Calculated properties

[ωB97M(2) with measured sublimation enthalpies and rev-vdW-DF2's formation energy of the solid] reaction Co(iPr-amd)2(g) + 4 SiH2I2(g) → CoSi2(s) + 2 SiI4(g) + 4 CH3CCH(g) + 2 CH3CN(g) + 10 H2(g) + N2(g), iPr-amd: N,N'-diisopropylacetamidinate (remark: the same calculation in ωB97M-V missed its lab check): change in enthalpy on reaction, ΔH, at 298 K = 9.27 eV
[rev-vdW-DF2] alpha-cristobalite SiO₂ (101) surface carrying 4.9 × 10¹⁴ single silanols/cm², band of the antisymmetric C-H stretch of CH3 bonded to C (4 modes per cell) at the reacting site after the step O-HfCl3* + iPrOH → O-HfCl2(OiPr)* + HCl (earlier: HfCl4 binds at O-H and loses Cl as HCl), 1.6 nm² cell (remark: not checked against measurements; the product may have lower forms): infrared band strength per cell for out-of-plane polarisation = 25 km/mol
[RPBE on rescaled r²SCAN geometries] Au (space group Fm3̄m), freestanding 1.19 nm thick membrane with (111) surface orientation, made, 5 atomic layers, with 6.8 H atoms/nm² adsorbed in an ordered layer on the top face, 300 K, current along [10-1] (remark: not checked against measurements): conductance per unit width in the ballistic limit = 9.74 G₀/nm, area-specific ballistic conductance G_bal/A = 0.622 ×10¹⁵ S/m², Sharvin conductance per unit area relative to the bulk value = 0.713, σ/σ_bulk in the constant relaxation time approximation with τ = τ_bulk = 0.557, ballistic conductance ratio G/G_clean (same crystallographic direction) = 0.687
[r²SCAN+rVV10] hydroxylated monoclinic HfO₂(001) surface (7.6 bridging OH/nm²), surface O atom (bonded to H and 2 Hf, and to Hf of the adsorbate; level with the adsorbate-free surface's top heavy atom) beside intact adsorbed Hf(NMe2)4, coverage 0.95 per nm² (remark: at best metastable, as a reacted form is lower): bond distance R(O–H) = 0.97 Å, shortest O–Hf bond = 2.21 Å, d_max(O–Hf) = 2.24 Å, surface–adsorbate O–Hf bond length = 2.38 Å
[harmonic transition-state theory on rev-vdW-DF2] the reaction Rh(cod)(Cp)* → Rh(cod)* + (Cp)* on Rh(100), cod: 1,5-cyclooctadiene (remark: this method missed its lab check on barriers; the path may rise further; only an estimate, as no saddle converged): log₁₀ of the forward rate constant kf (s⁻¹) at 200 °C = 5.1, log₁₀ of the forward rate constant kf (s⁻¹) at 300 °C = 6.3, log₁₀ of the forward rate constant kf (s⁻¹) at 400 °C = 7.1, log10 of the reverse reaction rate per site in s⁻¹ at unit coverages and 300 °C = -16.0, log₁₀ of the surface reaction probability per collision from the gas phase at 300 °C = 0.0
[LAK with a full core hole on r²SCAN geometries] a-InGaZnO (In:Ga:Zn = 3:2:1), O atom (neighbours In at 2.11 Å (which has 5 O), In at 2.15 Å (6 O), In at 2.22 Å (6 O), In at 2.40 Å (6 O)), defect-free, quenched sample 7, 1 eV broadening, energy scale calibrated to ZnO's measured peak (remark: not checked against measurements; a learned potential made the glass): cross section at the 1st of 3 maxima in the O K-edge NEXAFS spectrum = 1.01 Mb, O K-edge XAS peak cross-section (peak 2 of 3) = 0.81 Mb, O K-edge XANES peak cross-section (peak 3 of 3) = 0.38 Mb
[DFT-PBEsol] Mn on 1L 1T-PtSe₂ (one adsorbed atom) (remark: the same calculation in r2SCAN+rVV10 missed its lab check on metal adatoms; the adatom is metastable, as it's lower once it enters or rearranges the surface): Ead, free-atom reference (negative for exothermic adsorption) = -2.664 eV
[r²SCAN+rVV10] 4H-SiC(0001), with one OH on each top Si atom, band of the torsion of OH bonded to Si (mixed with the motion of the slab's own bonds; 2 modes per cell) at the reacting site before the step O-H* + MoO2Cl2 → O-MoO2Cl* + HCl, 1.0 nm² cell (remark: not checked against measurements; an idealized termination; less sure, as it couples to atoms that were held): infrared band strength per cell for out-of-plane polarisation = 0.0 km/mol
[RPBE] W diffusion along the Σ11 (332)[1-10] symmetric tilt grain boundary in bcc Mo (remark: the same calculation in r2SCAN missed its lab check): activation enthalpy of diffusion in the [11̄0] direction, including any defect formation enthalpy = 3.17 eV, activation enthalpy of diffusion in the [113̄] direction, including any defect formation enthalpy = 2.82 eV, activation energy difference relative to bulk diffusion, along the easiest direction = -1.39 eV, difference between grain-boundary and bulk activation energies plus segregation energy (lowest-barrier direction) = -1.38 eV
[DFT-r2SCAN] ZB GaAs, interstitial hydrogen neighboring a substitutional nitrogen impurity at the arsenic site (Hᵢ–N_As), charge 0, C3v symmetry, local vibrational mode: the 4th highest of 4: Δω_harm (H→D at the defect) = -11.6 cm-1, ratio of harmonic wavenumbers before and after replacing the H atom in the defect with deuterium = 1.030, harmonic wavenumber shift Δν for ¹⁵N-for-¹⁴N substitution at the defect's nitrogen atom = -11.4 cm-1
[RPBE + transition-state theory with a kT/h prefactor] undercoordinated C atom substituting for Si in the topmost layer and bonded only to three C near the boundary between SiO₂ and the polar faces of 4H-SiC (model 4), 0.9 Å into the 4H-SiC from interface 1, the Si face, (0001), of 4H-SiC against SiO2, total charge 0, reaction: C-H + NH3 → C-NH2 + H2 (remark: one path at one site in one model; the bonds that change differ from those named; not checked against measurements): log10(kf/s⁻¹) with zero-point energy correction at 125 °C = -34.0, log10(kf/s⁻¹) with zero-point energy correction at 400 °C = -14.6, base-10 logarithm of the reverse rate constant (s⁻¹) including zero-point energy at 125 °C = -23.8, base-10 logarithm of the reverse rate constant (s⁻¹) including zero-point energy at 400 °C = -8.6
[DD-r²SCAN] tungstenite (WS₂) (space group P6₃/mmc), substitutional titanium impurity at the tungsten site (Ti_W), net spin 0 μB at charge 0 and 1 μB at charge -1 (remark: such values missed their lab check): 0 K emission peak width (FWHM) for capture of a CBM electron by the 0 charge state = 0.02 eV, emission bandwidth at 0 K for hole capture by a center of charge -1 = 0.02 eV
[DFT-PBEsol] Ni (space group Fm3̄m), [011] step on the (100) surface, unreconstructed, one layer high, from the vicinal (7 -1 1) surface with terraces 8.6 Å wide, mean over the Ni atoms with 8 neighbours within 2.94 Å: displacement Δz from the ideal bulk site along the outward normal of the vicinal surface = -0.05 Å, average change from bulk in the lengths of bonds to neighboring atoms = -1.1 %, occupied d-band center relative to the Fermi level = -1.72 eV, site-resolved magnetic moment = 0.73 Bohr magnetons
[r²SCAN on r²SCAN+rVV10 geometries] β-Si3N4(0001) with 6.0 NH2 and 6.0 NH per nm², Si atom (in C2H10N3Si; bonded to H and 2 N, and to N of the surface) of the adsorbed product of the step N-SiH(NMe2)2* + N2H4 → N-SiH(NMe2)(NHNH2)* + HNMe2 (earlier: SiH(NMe2)3 binds at N-H and loses NMe2 as HNMe2), coverage 0.67 per nm² (remark: the product may have lower forms): initial-state Bader charge of Si (no core hole) = 2.98 e, net Bader charge of the core-ionized silicon atom, core-hole charge included = 2.76 e, increase in the adsorbate's Bader electron population with the core hole (an overestimate of the charge transfer) = 0.32
[r²SCAN+rVV10] bare Si(111)-(2×2) surface with adatoms, reaction GaCl(g) → GaCl* (adsorption of a growth species), 1.54 nm² cell (remark: not checked against measurements; a bond of the slab itself opens): adsorption energy (negative values indicate binding) = -1.42 eV
[r²SCAN on r²SCAN+rVV10 geometries] free-standing β-Ga₂O₃ (100) slab (C2/m phase) with 6 cation layers, indexed on a 12.2 × 3.0 × 5.8 Å cell, 2×1 cell, with 5 H2O taken up on each face per 35 Å² cell (remark: not checked against measurements): formation energy relative to the bulk β (C2/m) phase and gas-phase H₂O at 0 K = -168.8 meV per cation